{"compound": "HfZn3AlGa2", "space_group": "C2/m", "method": "HSEsol", "shear sound speed (polycrystalline) [km s⁻¹]": 2.794, "elastic Debye temperature θD [K]": 354.4}
{"compound": "ZrPd6In", "space_group": "P4/mmm", "method": "HSE12", "density of states N(E) averaged over approximately EF ± 0.4 eV [states/eV per atom]": 0.157}
{"compound": "Ba2Pt3CuGe4", "space_group": "P-4m2", "method": "r2SCAN+SOC", "density of states N(E) averaged over approximately EF ± 0.4 eV [states/eV per atom]": 0.483}
{"compound": "MgYZn", "space_group": "P-62m", "system": "(10-10) surface, 6.4 Å film", "method": "DFT-r2SCAN", "density of states N(E) averaged over approximately EF ± 0.2 eV [states/eV per atom]": 0.994}
{"compound": "BaMgAsH", "space_group": "P3m1", "method": "DFT-HSE06", "lattice parameter along the a axis [Å]": 4.500, "unit-cell parameter c [Å]": 5.083, "calculated density [g/cm^3]": 4.426, "average distance from each atom to its closest neighbor [Å]": 2.280, "average distance d_avg from As to the 3 nearest atoms [Å]": 2.631}
{"compound": "YB2C", "space_group": "Pbam", "system": "(100) surface, 10.0 Å film", "method": "PET-OMAD-S (machine-learned potential)", "γ_surf [J/m²]": 2.5}
{"compound": "Be26AsTe27", "space_group": "F-43m", "method": "DFT-PBEsol", "remark": "doubtful", "maximum site-projected spin moment [μ_B]": 0.056}
{"compound": "Pt4Pd4Zn", "space_group": "I4/mmm", "system": "(110) surface plane, 11.6 Å thick film", "method": "WC", "remark": "doubtful: it includes the strain energy of another functional's geometry", "γ_surf [J/m²]": 1.9}
{"compound": "Ta2NbCN2", "space_group": "Cm", "method": "r2SCAN+SOC", "density of states N(E) averaged over approximately EF ± 0.4 eV [states/eV per atom]": 0.404}
{"compound": "Ag5Cu", "space_group": "Cm", "system": "(010) surface plane, 4.2 Å thick film", "method": "DFT-r2SCAN", "remark": "doubtful", "work function φ [eV]": 4.3}
{"compound": "Pd4Au3In2", "space_group": "C2/m", "system": "(001) surface plane, 8.3 Å thick film", "method": "DFT-PBEsol", "work function φ [eV]": 4.9}
{"compound": "A15 niobium-germanium", "system": "Ir incorporated on the Ge sublattice, 6.25% Ir substitution", "method": "LAK", "density of states N(E) averaged over approximately EF ± 0.4 eV [states/eV per atom]": 0.906}
{"compound": "Sc5Bi4Se", "space_group": "I4/mmm", "system": "(110) surface, 11.7 Å film", "method": "DFT-r2SCAN", "γ_surf [J/m²]": 0.4}
{"compound": "Y6RhZn", "space_group": "C2/m", "system": "Ga incorporated on the Zn sublattice, 1-in-4 replacement", "method": "DFT-r2SCAN", "lattice parameter along the a axis [Å]": 6.967, "cell length b [Å]": 6.965, "unit-cell parameter c [Å]": 9.758, "mean dopant–neighbour distance over the 8 closest atoms [Å]": 3.011, "volume change per atom [%]": 0.225}
{"compound": "BaGaAlS4", "space_group": "P4/nbm", "method": "DFT-PBEsol", "K0 [GPa]": 35}
{"compound": "Ba2SrAu6", "space_group": "P-31m", "system": "neutral Sr-on-Ba antisite defect, 27-atom supercell, elemental reference states", "method": "DFT-HSE06", "remark": "doubtful: it includes the strain energy of another functional's geometry", "formation energy [eV]": 0.1}